Computed values

Crystal, System, Functional, "Lowest unoccupied energy level of the product slab with respect to vacuum, without any gaseous by-product [eV]"
(101) surface of α-cristobalite SiO2 with 4.9 Q³ silanols per nm², "reaction B-O-H* + ZnEt2 → B-O-ZnEt* + C2H6 (next cycle's ligand exchange; following O-H* + BCl3 → O-BCl2* + HCl and then O-BCl2* + H2O → O-BCl(OH)* + HCl and then O-BCl(OH)* + H2O → O-B(OH)2* + HCl; the grafted B is bonded to one O of the surface), simulation cell of area 1.63 nm²", HSE06-D3(BJ)//r2SCAN+rVV10, -1.36